Calculated properties

Compound	Space group	Case	Theory	Remark	Result
dimolybdenum carbide (Mo₂C)	Pbcn, no. 60	neutral molybdenum-site vacancy, chemical potentials bounded by the elemental phases or spontaneous vacancy formation, competing compounds not considered	r²SCAN	not checked against measurements	energy of formation at Mo-rich chemical potentials 2.52 eV; energy of formation at C-rich chemical potentials 2.27 eV
cyclo[CH₂CH₂CH₂CH₂CHCH](ads) → cyclo[CH₂CH₂CH₂CHCHCH](ads) + H(ads) over Al-terminated RuAl (100)	-	-	harmonic transition-state theory on rev-vdW-DF2	this method missed its lab check on barriers	log10 of the rate constant of the forward reaction in s⁻¹ at 200 °C 6.1; log10 of the rate constant of the forward reaction in s⁻¹ at 300 °C 7.3; log10 of the rate constant of the forward reaction in s⁻¹ at 400 °C 8.2; log10 of the reverse rate constant in s⁻¹ at 300 °C, per site at unit coverages 5.3; log10 of the reactive uptake coefficient per gas-surface collision at T = 300 °C -2.9
F-decorated O vacancy near the interface of amorphous SiO₂ on amorphous InGaZnO₄	-	d_int = 1.3 Å (in a-InGaZnO₄, from interface #1)	HISS	one site in one model; not checked against measurements	Eb(F) at constant q = +1 (vs. free F atom, Eb > 0 means bound) 6.15 eV; binding energy Eb referenced to an isolated F atom, positive for a bound state, for the Fermi level at the conduction band minimum of amorphous InGaZnO₄ 5.27 eV
AlMe2(OiPr) adsorbed on bare W(110)	-	molecular adsorption, coverage 0.88 nm⁻²	rev-vdW-DF2	at best metastable, as a reacted form is lower in r2SCAN+rVV10	shortest bond from adsorbate O to surface W 2.10 Å
unmodified molybdenum (110)	-	ordered monolayer of the phosphonic acid C11H25O4P (R-PO(OH)2 → RPO3H* + ½ H2, R = 11-hydroxyundecyl), 4.09 molecules per square nanometre, with 2 in the computational cell	BEEF-vdW on rev-vdW-DF2 geometries	this kind of calculation missed its lab check; such changes were mostly too negative	coating-induced work function change -1.78 eV
H₂ adsorbed on the Al/Ni-terminated NiAl(110) surface	-	-	RPBE//rev-vdW-DF2	the same calculation in rev-vdW-DF2 missed its lab check	binding energy to the surface (negative if bound) 0.01 eV
electron-impact ion-pair formation from gas-phase BiH₃ giving BiH₂⁺ and H⁻	-	-	CCSD(T)//ωB97X-D3(BJ)	not checked against measurements	Eth (thermochemical, 0 K) 9.85 eV
O-site N dopant in amorphous InGaZnO (In/Ga/Zn = 1/4/1)	-	site: O, original neighbors: Zn 1.96 Å, Zn 1.98 Å, Ga 2.02 Å, In 2.17 Å, Fermi level: CBM, reference states: ½N₂ and ½O₂	r²SCAN	a learned potential made the glass; not checked against measurements, and a related check on crystals missed; one site in one model; includes a lasting rearrangement of the glass	formation energy in charge state +1 5.31 eV
the gas-phase reaction AlEt2Cl + HF → AlEtFCl + C2H6	-	-	r²SCAN-D4//PBE0-D3(BJ)	not checked against measurements; the reactants first form a complex; the barrier from the reactants' complex may be much higher	single-step enthalpy of the transition state relative to separated reactants at 298 K -36.0 kJ mol⁻¹
CO on pristine TiN(111) with an outermost Ti layer	-	molecular adsorption, coverage 1.08 nm⁻²	vdW-DF2	the same calculation in r2SCAN+rVV10 missed its lab check	ΔE_ads (negative means binding) -2.69 eV
gas-phase dissociative ionization e⁻ + Ta(NtBu)(NEt2) → Ta(NEt2)⁺ (rearranged) + NtBu + 2 e⁻	-	-	r²SCAN-D4//ωB97X-D3(BJ)	not checked against measurements; a ground state's spin is unsure	Eth (thermochemical, 0 K) 11.94 eV
surface step Rh(CH₃)(CO)₂* + H* → Rh(CO)₂* + CH₄* on the (211) face of rhodium	-	-	r²SCAN+rVV10//rev-vdW-DF2	this method puts whole depositions too far uphill; the slab's lower magnetic state isn't used	energy change of the surface reaction, each species adsorbed on its own 0.07 eV